Crystal & Symmetry & Case & experimental value & Theory & Remark & Result \\
\hline
cubic CoFe$_{2}$Si & Fm$\bar{3}$m & - & - & LDA & doubtful: it includes the strain energy of another functional's geometry & ΔH$_{f}$ -0.32 eV atom⁻¹ \\
ScZr5N6 & C2/m & at 4 GPa & - & BEEF-vdW & - & calculated E$_{g}$ 0.00 eV \\
tetragonal MgGe$_{2}$ & P4$_{2}$/mnm & - & - & MGGAC & - & calculated E$_{g}$ 0.00 eV \\
orthorhombic LaSeO & Cmce & - & - & r²SCAN & - & median optical transition energy E$_{med}$ 5.799 eV \\
orthorhombic WRuCoAl & Pmmm & - & - & HSEsol & - & frequency of the lowest Γ-point optical mode (negative values denote imaginary frequencies) 141.7 cm^-1 \\
tetragonal Fe$_{5}$GaZn$_{2}$ & P4/mmm & - & - & PBEsol & - & ΔH$_{f}$ -0.05 eV atom⁻¹ \\
orthorhombic V$_{4}$Pd & Fmmm & - & - & MEAM (force field) & - & bulk modulus K 170 GPa \\
nickel (Ni) & - & uniaxially strained by +0.75% along [111] & unstrained Ni (Fm-3m): saturation moment per atom 0.6 μB (bulk) & LDA & - & total magnetic moment per atom 0.58 μB per atom \\